Ba$_{5}$Ge$_{3}$F [I4/mcm] by DFT (r2SCAN) => F 2p orbital occupancy per atom 5.7, mean energy of the filled fluorine 2p states measured from the Fermi level -6.62 eV
Sr2RhGe [R3m] by r2SCAN+rVV10 => Rh 4d orbital occupancy per atom 8.7, mean energy of the filled rhodium 4d states measured from the Fermi level -2.36 eV, Ge 4s orbital occupancy per atom 1.6, mean energy of the filled germanium 4s states measured from the Fermi level -8.77 eV, Ge 4p orbital occupancy per atom 3.3, mean energy of the filled germanium 4p states measured from the Fermi level -2.71 eV
NiPtSn2 [P-3m1] by DFT (r2SCAN) => Ni 3d orbital occupancy per atom 8.9, mean energy of the filled nickel 3d states measured from the Fermi level -1.97 eV, Pt 5d orbital occupancy per atom 9.0, mean energy of the filled platinum 5d states measured from the Fermi level -3.81 eV, Sn 5s orbital occupancy per atom 1.5, mean energy of the filled tin 5s states measured from the Fermi level -7.59 eV
BiSnCa [Cmcm] by r2SCAN+rVV10 => Bi 6p orbital occupancy per atom 3.9, mean energy of the filled bismuth 6p states measured from the Fermi level -2.46 eV
Rh$_{3}$InCa$_{2}$O$_{8}$ [R3m] by DFT (r2SCAN) => O 2p orbital occupancy per atom 5.0, centre of gravity of the occupied O 2p states with respect to the top of the valence band -4.31 eV
Cd$_{4}$CuNiLa$_{2}$ [Amm2] by DFT (r2SCAN) => La 5d orbital occupancy per atom 2.8, mean energy of the filled lanthanum 5d states measured from the Fermi level -2.14 eV, La 4f orbital occupancy per atom 0.2, mean energy of the filled lanthanum 4f states measured from the Fermi level -1.42 eV, Ni 3d orbital occupancy per atom 9.0, mean energy of the filled nickel 3d states measured from the Fermi level -1.63 eV
CrPbLi$_{4}$O$_{6}$ [C2] by DFT (r2SCAN) => Pb 6s orbital occupancy per atom 0.9, centre of gravity of the occupied Pb 6s states with respect to the top of the valence band -7.49 eV, Pb 6p orbital occupancy per atom 0.9, centre of gravity of the occupied Pb 6p states with respect to the top of the valence band -4.26 eV, Cr 3d orbital occupancy per atom 3.9, centre of gravity of the occupied Cr 3d states with respect to the top of the valence band -2.82 eV
In$_{2}$Cu$_{3}$Pd$_{3}$ [Pmmm] by DFT (r2SCAN) => Pd 4d orbital occupancy per atom 9.4, mean energy of the filled palladium 4d states measured from the Fermi level -3.27 eV, Cu 3d orbital occupancy per atom 9.8, mean energy of the filled copper 3d states measured from the Fermi level -2.92 eV, In 5s orbital occupancy per atom 1.2, mean energy of the filled indium 5s states measured from the Fermi level -6.34 eV
Zn$_{3}$CuPd$_{2}$Zr$_{3}$ [P$\bar{6}$2m] by DFT (r2SCAN) => Zr 4d orbital occupancy per atom 3.2, mean energy of the filled zirconium 4d states measured from the Fermi level -2.21 eV, Pd 4d orbital occupancy per atom 9.2, mean energy of the filled palladium 4d states measured from the Fermi level -4.11 eV, Cu 3d orbital occupancy per atom 9.7, mean energy of the filled copper 3d states measured from the Fermi level -3.34 eV
IrMgSrGe$_{2}$ [I$\bar{4}$m2] by DFT (r2SCAN) => Ir 5d orbital occupancy per atom 8.3, mean energy of the filled iridium 5d states measured from the Fermi level -2.48 eV, Ge 4s orbital occupancy per atom 1.6, mean energy of the filled germanium 4s states measured from the Fermi level -8.85 eV, Ge 4p orbital occupancy per atom 3.4, mean energy of the filled germanium 4p states measured from the Fermi level -2.89 eV
Bi$_{4}$PtNi [P2$_{1}$/c] by r2SCAN+rVV10 => Ni 3d orbital occupancy per atom 8.9, mean energy of the filled nickel 3d states measured from the Fermi level -1.92 eV, Pt 5d orbital occupancy per atom 9.0, mean energy of the filled platinum 5d states measured from the Fermi level -3.45 eV, Bi 6s orbital occupancy per atom 1.8, mean energy of the filled bismuth 6s states measured from the Fermi level -10.94 eV
SnMg$_{2}$LaSi [I4mm] by DFT (r2SCAN) => Sn 5p orbital occupancy per atom 3.5, mean energy of the filled tin 5p states measured from the Fermi level -2.52 eV, Si 3p orbital occupancy per atom 3.6, mean energy of the filled silicon 3p states measured from the Fermi level -2.67 eV
FeNi$_{3}$Te$_{4}$ [P$\bar{4}$3m] by DFT (r2SCAN) => Te 5p orbital occupancy per atom 4.4, mean energy of the filled tellurium 5p states measured from the Fermi level -3.57 eV
Al$_{8}$IrSc$_{2}$ [P4/mmm] by DFT (r2SCAN) => Sc 3d orbital occupancy per atom 2.2, mean energy of the filled scandium 3d states measured from the Fermi level -2.16 eV, Ir 5d orbital occupancy per atom 8.3, mean energy of the filled iridium 5d states measured from the Fermi level -3.89 eV, Al 3p orbital occupancy per atom 2.2, mean energy of the filled aluminum 3p states measured from the Fermi level -3.74 eV
Hf3NiAl2C [Fd-3m] by DFT (r2SCAN) => C 2p orbital occupancy per atom 3.3, mean energy of the filled carbon 2p states measured from the Fermi level -3.46 eV
Mo$_{3}$V$_{2}$TiB$_{4}$ [Amm2] by DFT (r2SCAN) => Ti 3d orbital occupancy per atom 2.9, mean energy of the filled titanium 3d states measured from the Fermi level -2.43 eV, V 3d orbital occupancy per atom 3.8, mean energy of the filled vanadium 3d states measured from the Fermi level -2.24 eV, Mo 4d orbital occupancy per atom 5.2, mean energy of the filled molybdenum 4d states measured from the Fermi level -3.47 eV
Sr4AlRuO8 [Cmmm] by DFT (r2SCAN) => Al 3p orbital occupancy per atom 0.6, centre of gravity of the occupied Al 3p states with respect to the top of the valence band -4.18 eV, Ru 4d orbital occupancy per atom 5.6, centre of gravity of the occupied Ru 4d states with respect to the top of the valence band -4.30 eV, O 2p orbital occupancy per atom 5.2, centre of gravity of the occupied O 2p states with respect to the top of the valence band -2.40 eV
ZnY$_{5}$Si$_{2}$ [I4/mcm] by DFT (r2SCAN) => Y 4d orbital occupancy per atom 2.1, mean energy of the filled yttrium 4d states measured from the Fermi level -1.58 eV, Zn 3d orbital occupancy per atom 9.9, mean energy of the filled zinc 3d states measured from the Fermi level -6.81 eV, Si 3p orbital occupancy per atom 3.1, mean energy of the filled silicon 3p states measured from the Fermi level -2.51 eV
Cr$_{2}$BaAs$_{2}$ [I4/mmm] by DFT (r2SCAN) => As 4p orbital occupancy per atom 4.2, mean energy of the filled arsenic 4p states measured from the Fermi level -2.99 eV
NbTa$_{11}$ [Cmmm] by DFT (r2SCAN) => Ta 5d orbital occupancy per atom 4.0, mean energy of the filled tantalum 5d states measured from the Fermi level -1.71 eV, Nb 4d orbital occupancy per atom 4.4, mean energy of the filled niobium 4d states measured from the Fermi level -1.69 eV
AlPt$_{4}$Si [P4/mmm] by DFT (r2SCAN) => Pt 5d orbital occupancy per atom 9.0, mean energy of the filled platinum 5d states measured from the Fermi level -4.06 eV, Al 3p orbital occupancy per atom 2.2, mean energy of the filled aluminum 3p states measured from the Fermi level -4.67 eV, Si 3p orbital occupancy per atom 2.7, mean energy of the filled silicon 3p states measured from the Fermi level -5.59 eV
Sn$_{5}$In$_{4}$Mg [P4/mmm] by DFT (r2SCAN) => Sn 5p orbital occupancy per atom 2.5, mean energy of the filled tin 5p states measured from the Fermi level -3.01 eV
In$_{2}$Rh$_{2}$Ba [I4/mmm] by DFT (r2SCAN) => Ba 5p orbital occupancy per atom 5.9, mean energy of the filled barium 5p states measured from the Fermi level -13.66 eV, Rh 4d orbital occupancy per atom 8.6, mean energy of the filled rhodium 4d states measured from the Fermi level -1.99 eV, In 5s orbital occupancy per atom 1.3, mean energy of the filled indium 5s states measured from the Fermi level -5.93 eV
FeV$_{2}$Ti [Immm] by DFT (r2SCAN) => Ti 3d orbital occupancy per atom 3.0, mean energy of the filled titanium 3d states measured from the Fermi level -2.03 eV, V 3d orbital occupancy per atom 4.0, mean energy of the filled vanadium 3d states measured from the Fermi level -1.66 eV, Fe 3d orbital occupancy per atom 7.0, mean energy of the filled iron 3d states measured from the Fermi level -2.04 eV